Simulation summary

crystal	symmetry	functional	perceptual lightness L*	a*	CIELAB b* (+ yellow, − blue)	CIELAB chroma C*
InNbTe2	P-6m2, hexagonal	r2SCAN+rVV10	70	4	1	4
Hf2CrPd	P4/mmm, tetragonal	r2SCAN meta-GGA	77	1	4	4